* Pb4LiCs3 [Cmcm]: r²SCAN energy of formation -0.4 eV/atom
* Be4KSbO7 [P6_3mc]: r²SCAN energy of formation -2.5 eV/atom
* NbScS2Br5 [C2/m]: r2SCAN+D4 energy of formation -1.4 eV/atom
* FeF4 [Cmce]: r2SCAN+U energy of formation -2.1 eV/atom
* Al2BeSiN4 [Pc]: r²SCAN energy of formation -1.5 eV/atom
* Mn4YBaP4 [P4/mmm]: r²SCAN energy of formation -1.0 eV/atom
* Ta5NiGa2 [I4/mcm]: r²SCAN energy of formation -0.3 eV/atom
* NaHfON [R3m]: r²SCAN energy of formation -2.2 eV/atom
* MnSmSi [P4/nmm]: r²SCAN energy of formation -0.6 eV/atom
* PtMo2B2 [Immm]: PBE energy of formation -0.4 eV/atom
* Hf3Lu4O12 [R3]: r²SCAN energy of formation -3.8 eV/atom
* AlSi4C4N [R3m]: r2SCANh energy of formation -0.6 eV/atom
* Cs2MgBr4 [I4/mmm]: HSEsol energy of formation -1.9 eV/atom
* BiGdBa2O6 [P2_1/c]: PBE energy of formation -2.4 eV/atom
* Gd8C8Br3 [Pmm2]: r²SCAN energy of formation -0.8 eV/atom
* H2SiO [R-3]: r2SCAN+D4 energy of formation -1.1 eV/atom